Simulation summary

## an O vacancy in amorphous In-Ga-Zn oxide (In:Ga:Zn = 3:1:1), 168-atom sample no. 7
hybrid DFT (HSE06) results
remark: a learned potential made the glass; not checked against measurements; the highest saddle's energy is only estimated; corrected for the glass's own relaxation
long-range migration barrier from the deepest site (charge +2): 1.14 eV

## amorphous SnO2 containing an H_i defect, structure 5, 156 atoms per cell
DD-PBE0 results
remark: a learned potential made the glass; the activation energy is too high, to judge by measurements on In-Ga-Zn oxides
long-range migration barrier from the deepest site (charge +1): 1.13 eV

## interstitial H in amorphous In-Ti oxide (In:Ti = 5:1), 155-atom sample no. 6
HSE06 (relaxed in HSE06) results
remark: a learned potential made the glass; the activation energy is too high, to judge by measurements on In-Ga-Zn oxides
long-range migration barrier from the deepest site (charge +1): 1.42 eV

## amorphous indium hafnium oxide (In:Hf = 5:1 in atomic ratio) with interstitial hydrogen, structure 6, 155 atoms per cell
HISS results
remark: a learned potential made the glass; the activation energy is too high, to judge by measurements on In-Ga-Zn oxides
long-range migration barrier from the deepest site (charge +1): 1.79 eV